Simulation summary

With r2SCAN+rVV10, we obtain for tetragonal MoO$_2$(100) grown on monoclinic SrSiO$_3$(10$\bar{1}$) (remark: this method failed a lab check: work of separation) a work of separation of 0.971 J/m².
Calculations on Pmmn CuTe(001) on P21 Te2O5(10-1), fit 2 with r2SCAN+rVV10 (remark: this method failed a lab check: work of separation) yield a work of separation of 0.248 J/m².
With r2SCAN+rVV10, we obtain for trigonal MgBe$_2$N$_2$(0001) grown on 4H SiC(10$\bar{1}$0) a work of separation of 2.70 J/m², a shortest distance across of 1.66 Å and an interface dipole of -2.47 eV.
With r2SCAN+rVV10, we obtain for P21/c Pb2O3(10-1) on Pnma MgB4(001) a work of separation of 3.80 J/m², a shortest distance across of 1.40 Å and an interface dipole of 0.800 eV.
With r2SCAN+rVV10, we obtain for hexagonal PtSb(10$\bar{1}$1) grown on orthorhombic TiGe$_2$(010) a work of separation of 2.24 J/m², a shortest distance across of 2.46 Å and a contact potential of 0.333 eV.
Calculations on I4/mmm TiH2(101) on Cmce Bi2TeO6(110) with r2SCAN+rVV10 (remark: this method failed a lab check: work of separation) yield a work of separation of 2.20 J/m².
With r2SCAN+rVV10, we obtain for C15 ScNi$_2$(111) grown on fcc Ag(111) a work of separation of 2.93 J/m², a shortest distance across of 2.64 Å and a contact potential of 0.204 eV.
Calculations on Pm-3m HoTl(110) on F-43m InSb(110) with r2SCAN+rVV10 (remark: this method failed a lab check: work of separation) yield a work of separation of 1.32 J/m².
With r2SCAN+rVV10, we obtain for trigonal Sm$_2$O$_2$S(01$\bar{1}$1) grown on TiO$_2$(100) (P4$_2$/mnm) a work of separation of 0.786 J/m², a shortest distance across of 1.80 Å and an interface dipole of -0.878 eV.
With r2SCAN+rVV10, we obtain for rhombohedral As(0001) grown on chalcopyrite MgGeP$_2$(110) (remark: this method failed a lab check: work of separation) a work of separation of 0.375 J/m².
Calculations on hexagonal Ti$_2$GaC(0001) grown on cubic TaN(100) with r2SCAN+rVV10 yield a work of separation of 3.98 J/m², a shortest distance across of 2.07 Å and a contact potential of 1.73 eV.
Calculations on cubic SrTiO$_3$(100) grown on cubic Ba$_2$MgWO$_6$(100) with r2SCAN+rVV10 yield a work of separation of 2.89 J/m², a shortest distance across of 1.87 Å and an interface dipole of 2.48 eV.
With r2SCAN+rVV10, we obtain for orthorhombic ScGe$_2$(010) grown on fcc Cu(111), lattice match 4 a work of separation of 3.01 J/m², a shortest distance across of 2.36 Å and a contact potential of 0.164 eV.
Calculations on the Ca(111)/C-terminated MoC(0001) interface with r2SCAN+rVV10 yield a work of separation of 3.91 J/m², a work of adhesion (at most twice the metal's surface energy) of 1.12 J/m², a contact angle of 0 degrees and a spacing of 1.62 Å.
Calculations on rocksaline MgMoN$_2$(0001) grown on tetragonal CuInSe$_2$(103), lattice match 2 with r2SCAN+rVV10 yield a work of separation of 1.85 J/m², a shortest distance across of 2.16 Å and an interface dipole of -2.12 eV.
With r2SCAN+rVV10, we obtain for wolframite InNbO$_4$(010) grown on orthorhombic Ba$_2$ZnSb$_2$(010) a work of separation of 1.36 J/m², a shortest distance across of 2.63 Å and an interface dipole of 1.74 eV.
Calculations on bilayer TaSe$_3$ with r2SCAN+rVV10 (remark: this method failed a lab check: work of separation) yield a work of separation of 0.380 J/m².
With r2SCAN+rVV10, we obtain for Cr(110) on SiO2(0001) (quartz structure) (remark: this method failed a lab check: a work of adhesion's change between two substrates) a work of separation of 0.280 J/m², a work of adhesion (at most twice the metal's surface energy) of 0.283 J/m² and a contact angle of 155 degrees.
With r2SCAN+rVV10, we obtain for cubic AlAs(110) grown on tetragonal BaSrTi$_2$O$_6$(100) [perovskite (110)] a work of separation of 1.61 J/m², a shortest distance across of 1.81 Å and an interface dipole of 1.87 eV.
Calculations on Pnma MoO3(100) on C2/m Sc2Si2O7(110) with r2SCAN+rVV10 yield a work of separation of 0.345 J/m², a shortest distance across of 2.33 Å and an interface dipole of -0.500 eV.
With r2SCAN+rVV10, we obtain for orthorhombic YGe$_3$(010) grown on cubic Ir(110) a work of separation of 4.73 J/m², a shortest distance across of 2.35 Å and a contact potential of -0.0927 eV.
Calculations on Im-3m Fe(110) on Im-3m Ra(110) with r2SCAN+rVV10 yield a work of separation of 2.00 J/m², a shortest distance across of 3.01 Å and a contact potential of 2.70 eV.
Calculations on rhombohedral RbNdO$_2$(10$\bar{1}$4) grown on TiO$_2$(110) (P4$_2$/mnm) with r2SCAN+rVV10 yield a work of separation of 1.21 J/m², a shortest distance across of 1.75 Å and an interface dipole of -2.92 eV.
Calculations on orthorhombic FeP$_2$(010) grown on monoclinic TaON(100) with r2SCAN+rVV10 yield a work of separation of 2.26 J/m², a shortest distance across of 2.04 Å and an interface dipole of -0.429 eV.
Calculations on P63/mmc K3Sb(10-11) on C2/m Ga2O3(100) with r2SCAN+rVV10 yield a work of separation of 0.653 J/m², a shortest distance across of 2.76 Å and an interface dipole of -2.15 eV.
Calculations on hexagonal Zr$_5$Si$_3$(10$\bar{1}$0) grown on orthorhombic NbB(010), lattice match 3 with r2SCAN+rVV10 yield a work of separation of 4.33 J/m², a shortest distance across of 2.72 Å and a contact potential of -0.211 eV.
With r2SCAN+rVV10, we obtain for Fm-3m TiC(100) on Fm-3m Cu(111) a work of separation of 2.46 J/m², a shortest distance across of 2.13 Å and a contact potential of -0.339 eV.
With r2SCAN+rVV10, we obtain for trigonal Sc$_2$C(0001) grown on monoclinic Al$_2$O$_3$(100) (remark: this method failed a lab check: work of separation) a work of separation of 1.13 J/m².
Calculations on Fm-3m ErAs(100) on P-3m1 Ta2C(0001) with r2SCAN+rVV10 yield a work of separation of 2.75 J/m², a shortest distance across of 2.64 Å and a contact potential of -0.970 eV.
Calculations on fcc Ag(111) grown on spinel MgSc$_2$S$_4$(110) with r2SCAN+rVV10 (remark: this method failed a lab check: work of separation) yield a work of separation of 0.738 J/m².
With r2SCAN+rVV10, we obtain for eulytite-type Bi$_4$Ge$_3$O$_{12}$(100) grown on cubic PbTe(100) a work of separation of 0.699 J/m², a shortest distance across of 2.34 Å and an interface dipole of 1.29 eV.
With r2SCAN+rVV10, we obtain for Fd-3m LuRh2(111) on Fm-3m Au(111), fit 2 a work of separation of 3.41 J/m², a shortest distance across of 2.66 Å and a contact potential of -1.40 eV.